According to r²SCAN+rVV10, orthorhombic ordered Y2Se0.5S2.5 in Immm, no. 71 has a K/μ of 2.02, a compressional wave velocity of 5.63 km/s, a v_t of 3.08 km/s, a mean sound velocity v_m of 3.43 km/s, a Debye characteristic temperature of 352 K and a κ_min of 0.78 W/m·K.

At the r²SCAN level, tetragonal Ca2Pt4Ga3As in P-4m2, no. 115 (remark: metallic, and in good metals electrons carry most of the heat) shows a K/μ of 3.85, a compressional wave velocity of 3.97 km/s, a v_t of 1.74 km/s, a mean sound velocity v_m of 1.97 km/s, a Debye characteristic temperature of 221 K and a κ_min of 0.59 W/m·K.

At the r²SCAN level, tetragonal YPt2AlSi in P4/nmm, no. 129 (remark: metallic, and in good metals electrons carry most of the heat) shows a K/μ of 4.25, a compressional wave velocity of 4.48 km/s, a v_t of 1.89 km/s, a mean sound velocity v_m of 2.14 km/s, a Debye characteristic temperature of 245 K and a κ_min of 0.68 W/m·K.

At the r²SCAN level, hexagonal Sr7Au3 in P6_3mc, no. 186 (remark: metallic, and in good metals electrons carry most of the heat) shows a K/μ of 2.89, a compressional wave velocity of 2.54 km/s, a v_t of 1.24 km/s, a mean sound velocity v_m of 1.39 km/s, a Debye characteristic temperature of 122 K and a κ_min of 0.24 W/m·K.

At the r²SCAN+rVV10 level, cubic perovskite CsHgCl3 shows a K/μ of 2.65, a compressional wave velocity of 3.36 km/s, a v_t of 1.69 km/s, a mean sound velocity v_m of 1.89 km/s, a Debye characteristic temperature of 182 K and a κ_min of 0.39 W/m·K.

At the r²SCAN level, orthorhombic CaIrPt in Imma, no. 74 (remark: metallic, and in good metals electrons carry most of the heat) shows a K/μ of 2.14, a compressional wave velocity of 4.55 km/s, a v_t of 2.44 km/s, a mean sound velocity v_m of 2.73 km/s, a Debye characteristic temperature of 309 K and a κ_min of 0.76 W/m·K.

At the r²SCAN level, Sc3NiAl3Ge2 in P-62m (remark: metallic, and in good metals electrons carry most of the heat) shows a K/μ of 1.38, a compressional wave velocity of 6.79 km/s, a v_t of 4.12 km/s, a mean sound velocity v_m of 4.55 km/s, a Debye characteristic temperature of 529 K and a κ_min of 1.3 W/m·K.

At the r²SCAN+rVV10 level, monoclinic PHSF2 in P2_1/c, no. 14 shows a K/μ of 1.59, a compressional wave velocity of 2.93 km/s, a v_t of 1.72 km/s, a mean sound velocity v_m of 1.90 km/s, a Debye characteristic temperature of 226 K and a κ_min of 0.56 W/m·K.